Crystal	Symmetry	Case	Theory	Computed band gap [eV]
Tl2H2I3Br	Fmm2	-1% biaxial strain in the (001) plane	HISS	2.86
rhombohedral CdPb₃S₅Sn	R3m	+1% uniaxial strain along [0001], other dimensions held	r²SCAN+rVV10	0.48
tetragonal CoCuNi₂	P4/mmm	-	PBEsol+DMFT	0.00
monoclinic AuO₂Rb	C2/m	-	TASK	1.86
BaHfSb2O8	C2/m	-	GW (G0W0@r²SCAN)	5.02
orthorhombic BaISe	Immm	-	r²SCAN0	3.97
Hf2CrN3	Immm	-0.75% biaxial strain in the (001) plane	PBEsol+DMFT	0.00
W2STe3	Cm	-	vdW-DF2	0.17
tetragonal PdSb₃Ta₂	P4̄m2	-	AM05	0.00
SrCr2C2	I4/mmm	+0.5% biaxial strain in the (001) plane	r²SCAN+rVV10	0.00
trigonal HfN₄Ti₂Zr	P3m1	on the lattice of HfTi2MoN4	mBEEF	0.00
TeSe2	C2	-	r²SCAN+D3(BJ)	0.82